Computed values

When Br<sub>8</sub>Ga<sub>2</sub>Ru [C2/m] is calculated with r2SCAN with spin–orbit coupling, the SOC-induced valence-band spin splitting is 0.00 meV, the spin-splitting parameter α of the valence band is 0.00 eV Å, the CB spin splitting is 0.00 meV and the SOC-induced spin-splitting parameter α (conduction band) is 0.00 eV Å.

When NiPdSn<sub>2</sub>Sr [I-4m2] is calculated with r2SCAN meta-GGA, the n(Ni 3d) per atom summed over filled states is 9.0, the centre of gravity of the occupied Ni 3d states with respect to the Fermi energy is -1.53 eV, the n(Pd 4d) per atom summed over filled states is 9.4, the centre of gravity of the occupied Pd 4d states with respect to the Fermi energy is -3.39 eV, the n(Sn 5s) per atom summed over filled states is 1.5 and the centre of gravity of the occupied Sn 5s states with respect to the Fermi energy is -7.61 eV.

We ran r2SCAN meta-GGA on CuFePt [P2<sub>1</sub>/m] and found that its unscreened plasma frequency is 5.48 eV, its root-mean-square Fermi velocity is 5.61 ×10⁵ m/s, its product of electrical resistivity ρ and carrier mean free path λ is 11.6 ×10⁻¹⁶ Ω m², its min. plasma freq. is 5.37 eV, its maximum Drude plasma frequency is 5.69 eV and its electrical resistivity times electron mean free path (ρ·λ) for transport along the best axis is 10.9 ×10⁻¹⁶ Ω m².

When AgPdZn<sub>2</sub> [P2/m] is calculated with r2SCAN meta-GGA, the optical dielectric constant (real part, 633 nm) is -14 and the imaginary part of the relative permittivity at 633 nm is 4.6.

When AlIr<sub>5</sub>Mg<sub>2</sub>P<sub>2</sub> [P4/mbm] is calculated with r2SCAN meta-GGA, the theoretical band gap with SOC is 0.00 eV.

When AgBaSe<sub>2</sub>TeY [Cmcm] is calculated with r2SCAN+rVV10, the NN Ag–Se separation is 2.63 angstrom, the NN Ag–Te separation is 2.76 angstrom, the NN Y–Se separation is 2.93 angstrom and the NN Ba–Se separation is 3.37 angstrom.

When CaGaZn<sub>2</sub> [Amm2] is calculated with r2SCAN meta-GGA, the free-carrier plasma energy without interband screening is 4.34 eV, the minimum principal-axis bare plasma energy ħω_p,min is 3.73 eV, the first (lowest) plasmon energy is 12.49 eV, the −ε′/ε″ (633 nm) is 0.40, the α<sub>s</sub> (opaque sample) is 36 % and the daylight transmittance of a 10 nm film is 19 %.

When AcRb<sub>3</sub>Sb<sub>2</sub>Se<sub>6</sub> [C2/m] is calculated with r2SCAN+rVV10, the actinium electric field gradient (V<sub>zz</sub>) is 15.4 ×10²¹ V/m², the electric field gradient asymmetry η at the actinium nucleus is 0.05, the antimony electric field gradient (V<sub>zz</sub>) is -1.28 ×10²¹ V/m², the electric field gradient asymmetry η at the antimony nucleus is 0.02, the magnitude of e²qQ/h at the Sb site is 16.8 MHz and the highest zero-field quadrupole resonance frequency of the Sb nuclei is 5.04 MHz.

When DyEr<sub>2</sub>Li<sub>3</sub>S<sub>6</sub> [C2/m] is calculated with r2SCAN meta-GGA, the electron DOS effective mass is 1.2 mₑ, the effective density of states at the conduction band edge at 300 K is 3.2e+19 cm^-3, the E<sub>CB2</sub> − E<sub>CB1</sub> is 0.64 eV, the m<sub>h</sub> is 0.95 mₑ, the density of states effective mass of holes is 2.8 mₑ and the hole effective density of states (Nv) at 300 K is 1.2e+20 cm^-3.

When Li<sub>4</sub>O<sub>8</sub>Pb<sub>3</sub> [R-3m] is calculated with r2SCAN meta-GGA, the formation energy relative to the convex hull is 45 meV per atom, the crystal binding energy relative to isolated atoms is 3.91 eV/atom, the mass density is 6.84 g/cm³ and the formation energy with SOC is -1.366 eV/atom.

We ran r2SCAN meta-GGA on RuY<sub>8</sub>Zn<sub>2</sub> [C2/m] and found that its net magnetic moment μ is 0.08 μ_B/atom.

When PtSSi [Pbca] is calculated with r2SCAN meta-GGA, the hole effective mass along the b axis is 0.46 mₑ, the hole effective mass along the c axis is 0.50 mₑ and the hole mass along the a-axis is 0.51 mₑ.